DFT results

compound & space group & functional & result \\
\hline
NbWNi14 & P4/mmm & r²SCAN & mean Nb Bader volume 11.8 Å^3; mean W Bader volume 13.2 Å^3; mean Ni Bader volume 11.0 Å^3 \\
triclinic ordered Rb$_{0.5}$Li$_{0.5}$NH$_2$SO$_3$ & P-1 & r²SCAN & compression modulus 23 GPa \\
LaPt3Sn & P4mm & r²SCAN & La 5d orbital occupancy per atom 2.1; centroid of the occupied La 5d PDOS (E$_F$ = 0) -3.25 eV; La 4f orbital occupancy per atom 0.2; centroid of the occupied La 4f PDOS (E$_F$ = 0) -2.58 eV; Pt 5d orbital occupancy per atom 9.0; centroid of the occupied Pt 5d PDOS (E$_F$ = 0) -3.40 eV \\
rhombohedral BaCs$_6$I$_8$ & R-3 & r2SCAN+rVV10 & energy above the convex hull 47 meV atom⁻¹; cohesive energy per atom 3.05 eV atom⁻¹; crystallographic density D$_x$ 4.02 g/cc; heat of formation with spin-orbit effects included -1.805 eV atom⁻¹ \\